Calculated properties

At the LDA level, the (11-20) surface of θ-TaN [P-6m2] (10.3 Å film) (remark: doubtful: it includes the strain energy of another functional's geometry) shows a surface energy of 3.59 J/m2.
According to PET-MAD-S 1.6 (machine-learned potential), the (110) surface of TiCuAl2 [P4/mmm] (6.0 Å film) has a surface energy of 1.60 J/m2.
At the PBEsol level, the neutral Cd(Hg) defect in ZnHgCdS3 [P3m1] (periodic cell with 24 atoms) shows a calculated widest gap near the Fermi level of 0.519 eV and a calculated gap between filled and empty levels of 0.519 eV.
According to PBE, the S(C) defect (site 1 of 4) in ordered Hf0.875Zr0.125C [P4/mmm] (S doping level: 12.5%) has a lattice constant a of 4.735 Å, a lattice constant c of 9.426 Å, a mean distance from the doped site to its 6 nearest neighbours of 2.418 Å and a change in volume per atom of 4.779 %.
According to PBEsol, the neutral V(N) defect (site 3 of 8) in ordered Ga0.5Al0.5N [Pm] (periodic cell with 32 atoms) has a mean outward shift of the defect site's first shell of neighbours of -0.074 Å and a largest shift of a host atom of 0.091 Å.
At the PBEsol level, InSc2YN4(100) [I4/mmm] (film thickness 9.3 Å) shows an ionization energy of 3.74 eV.
When Cr (bcc, Im-3m) is measured, the mean surface energy is 2.2 J/m². At the optB88-vdW level, α-Cr(110) (film thickness 6.0 Å) (remark: doubtful: it includes the strain energy of another functional's geometry) shows a surface energy of 3.47 J/m2.
According to r2SCAN, NbTaV2O8 [Pmm2] (remark: doubtful: it includes the strain energy of another functional's geometry) has a formation energy of -2.73 eV/atom.
According to BLYP+D3, Ga2BaAs2(010) [P2_1/c] (film thickness 4.9 Å) (remark: doubtful: it includes the strain energy of another functional's geometry) has a surface energy of 0.87 J/m2.
At the SCAN level, Cd2MgS3(010) [Imm2] (film thickness 18.4 Å) shows an electron affinity of 4.23 eV.
At the PBE+D3(BJ) level, a neutral Mg-on-Ag antisite (site 1 of 2) in MgAg3 [I4/mmm] (32-atom cell, Ag-rich) (remark: doubtful: it includes the strain energy of another functional's geometry) shows a formation energy of 0.53 eV.
At the EAM (force field) level, Cu2Ni3Co2 [R3m] (remark: without LO-TO splitting) shows a highest zone-center phonon frequency of 310 cm-1.